First-principles data

orthorhombic Pd3S in Cmcm, Bi incorporated on the Pd sublattice (Bi_Pd) (9-fold site), 1/24 substitution
functional: WC
remark: doubtful: it includes the strain energy of another functional's geometry
substitution energy E_sub: 0.8 eV

monoclinic Cd2MgO8Zn5 in Pm
functional: HSE06 hybrid DFT
computed width of the largest electronic gap close to E_F: 1.838 eV
computed energy separation between the highest filled and lowest empty states: 1.838 eV

Li4SeO5 in C2/c, (001) surface, 7.8 Å film
functional: DFT (PBEsol)
electron affinity (EA): 2.7 eV

Sc3P2Bi in P63/mmc, neutral Sc vacancy (3-fold site), 36-atom cell
functional: r2SCAN meta-GGA
average outward displacement of the defect's nearest neighbors: 0.064 Å
greatest distance moved by any host atom: 0.129 Å

Sr6AgCu in P-31c
functional: HSE06 hybrid DFT
density of states N(E) averaged over approximately E_F ± 0.4 eV: 0.778 states/eV per atom

Fe5Si in Cmmm, (010) surface, 17.7 Å film
functional: DFT (PBEsol)
density of states N(E) averaged over approximately E_F ± 0.2 eV: 0.917 states/eV per atom
spin polarisation in the vicinity of the Fermi level: 15.50 %
maximum site-projected spin moment: 2.397 μB

Hf2Au3 in I4/mmm
functional: PET-OMat-S (machine-learned potential)
lowest zone-centre optic mode frequency (negative when imaginary): 29.60 1/cm

BaMgGa3, (100) film, about 14 Å thick, with Sn for the outermost Ga
functional: DFT (PBEsol)
mean distance to the closest neighbouring atom: 2.829 Å
geometric thickness (center to center of the outermost atoms): 12.85 Å
nearest-neighbor distance between a substituted site and the rest of the film: 2.705 Å

RbBiF6 in R-3, (11-20) surface, 7.8 Å film
functional: HISS
valence band maximum below the vacuum level: 12.4 eV

monoclinic magnesium sesquicarbide in C2/m, Au incorporated on the Mg sublattice (Au_Mg), 1/16 substitution
functional: DFT (PBEsol)
computed width of the largest electronic gap close to E_F: 0.810 eV
computed energy separation between the highest filled and lowest empty states: 0.000 eV

monoclinic HfO4S4TiZr2 in C2
functional: CAM-B3LYP
computed energy gap: 4.1 eV

cubic Cu4MgY in F-43m
functional: LAK
density of states N(E) averaged over approximately E_F ± 0.4 eV: 0.428 states/eV per atom

rhombohedral BrClO6Tl2 in R3m
functional: DFT (PBEsol)
bulk elastic modulus: 19 GPa

InBiSe2 in R3m, (11-20) surface, 6.3 Å film
functional: HSE06 hybrid DFT
computed direct gap E_g,dir: 1.258 eV

CaCuSn in Pnma, neutral Sn-on-Ca antisite, 24-atom cell
functional: r2SCAN meta-GGA
average outward displacement of the defect's nearest neighbors: -0.005 Å
greatest distance moved by any host atom: 0.075 Å

trigonal HfN6TiZr4 in P3m1, O incorporated on the N sublattice (O_N) (site 1 of 6), 1/18 substitution
functional: MACE-MPA-0 (machine-learned potential)
substitution energy E_sub: -1.7 eV

rhombohedral ordered Ba0.5Ca0.5 in R-3m, Sr incorporated on the Ca sublattice (Sr_Ca), 1/16 substitution
functional: vdW-DF2
remark: doubtful: it includes the strain energy of another functional's geometry
substitution energy E_sub: -0.1 eV

tetragonal GaMg4Rh in I4/mcm, Cd incorporated on the Ga sublattice (Cd_Ga), 1/4 substitution
functional: r2SCAN meta-GGA
lattice parameter along the a axis: 6.521 Å
c lattice constant: 10.97 Å
average distance from the impurity site to the 10 nearest atoms: 2.863 Å
relative change in volume per atom: 1.679 %

monoclinic Al19MgMo4 in C2, two widely spaced dopants
functional: HSE06 hybrid DFT
remark: doubtful: it includes the strain energy of another functional's geometry
E_int of the pair (< 0 for attraction): 0.104 eV

tetragonal Pt2Si2TiZr in P-4m2, neutral Pt-on-Ti antisite defect (Pt_Ti), 48-atom supercell
functional: revTPSS
computed width of the largest electronic gap close to E_F: 0.360 eV
computed energy separation between the highest filled and lowest empty states: 0.049 eV

ZrPd3Hg4 in I4/mmm
functional: r2SCAN meta-GGA
ρ: 13.31 g cm⁻³
mean distance to the closest neighbouring atom: 2.972 Å
lattice parameter along the a axis: 5.944 Å
c lattice constant: 8.567 Å
average distance d_avg from Zr to the 12 nearest atoms: 2.991 Å
average distance d_avg from Pd to the 12 nearest atoms: 2.991 Å

(11-20) rhombohedral F6NiPd surface in R-3, 9.8 Å thick film
functional: DFT (PBEsol)
net magnetization: 0.2 Bohr magnetons per atom

Ta5AlSi2 in I4/mcm, neutral Ta-on-Al antisite, 32-atom cell, from the pure elements
functional: PET-MAD-S 1.6 (machine-learned potential)
formation energy E_f: 2.3 eV

triclinic Au4CoCuSn8 in P-1
functional: SevenNet-0 (machine-learned potential)
Voigt–Reuss–Hill shear modulus: 12.34 GPa
Young's modulus (Voigt–Reuss–Hill average): 34.82 GPa
highest Γ-point phonon frequency of the simulation cell: 173.2 1/cm
formation energy referenced to the C2/m phases of CoAu2Sn4 and CuAu2Sn4: -1.660 meV atom⁻¹
Poisson's ratio from the Hill-averaged bulk and shear moduli: 0.411
polycrystalline longitudinal sound velocity: 2.910 km/s